| Compound | Case | Theory | Remark | Result |
|---|---|---|---|---|
| amorphous InGaZnO4 of low density (4.75 g/cm³) | O atom (bonded to 2 In and 2 Zn; 2.88 Å from the defect) at an O vacancy holding two H (charge 0; as two H on metals; the missing O was bonded to 1 In and 3 Zn; nearest metals Zn at 1.9 Å, In at 2.0 Å, Zn at 2.1 Å, Zn at 2.9 Å and Zn at 3.1 Å) | LAK on r2SCAN geometries | such values missed their lab check; a learned potential made the glass | electric quadrupole coupling constant C_Q of the O-17 nucleus -2.89 MHz |
| amorphous SiO2 with 4.1 OH per nm² | reaction O-H* + MoO2Br2 → O-MoO2Br* + HBr at a full inhibitor layer of acetic acid (bound by AcOH + OH* → C2H3O2* + H2O; 3.4 per nm²), 1.45 nm² cell, gas at 10 Pa | transition-state theory on ωB97M-V//r2SCAN+rVV10 | not checked against measurements; one patch of a glass that a learned potential made; the slab has a lower form; with estimated vibrations | kB T² d ln k/dT for the reaction from the adsorbed state at 400 °C 1.60 eV; log10 of the first-order rate constant for reaction of the adsorbed species, in s⁻¹, at 400 °C 1.2; log10 of the reverse rate constant in s⁻¹ at 400 °C 4.5; lg of the reactive collision probability at the surface at 400 °C -9.6 |